[DFT-PBEsol] ordered BaAs1.25P1.75 (P1, #1): transverse acoustic velocity vT in polycrystalline form = 2.148 km s⁻¹, Debye temperature derived from elastic moduli = 241.2 K
[DFT-PBEsol] Ba2CoAgC (P4/mmm): atomic volume = 23.9 Å³ per atom
[DFT-HSE06] ScNb2Pt6Ni3 (C2/m, #12): atomic volume = 14.5 Å³ per atom
[DFT-PBEsol] FeSi (P6_3/mmc, #194): magnetization M = 0.65 Bohr magnetons per atom; vs experimental value: FeSi (phase not stated): saturation moment per atom = 0.1 μB (5 K, disordered alloy, per Fe atom, magnetisation measurements)
[DFT (LDA)] TiCo2Ga (Fm-3m, #225): magnetization M = 0.17 Bohr magnetons per atom; vs experimental value: saturation moment per atom = 0.205 μB (L2_1)
[DFT-r2SCAN] NbCo2Cu (Fm-3m), +0.75% biaxial strain in the (001) plane: computed energy gap = 0.00 eV
[TM] CsYSTe (R3m, #160): electron effective mass = 0.46 m₀
[AM05] WMo8 (I4/mmm, #139), under biaxial strain of +3.6% in the (100) plane: density of states within about 0.2 eV of the Fermi energy = 0.654 states/eV per atom
[DFT-HSE06] Ru8Ga (I4/mmm, #139), with the lattice vectors of Cu8Ga: computed energy gap = 0.00 eV
[DFT-r2SCAN] AgAlSeTe (I2_12_12_1, #24): transverse acoustic velocity vT in polycrystalline form = 1.825 km s⁻¹, Debye temperature derived from elastic moduli = 202.2 K
[DFT-r2SCAN] Ti4NbC4 (I4/m, #87): atomic volume = 11.5 Å³ per atom
[BLYP] HfAgSn (P6_3mc, #186) (remark: doubtful: it includes the strain energy of another functional's geometry): heat of formation = 0.08 eV per atom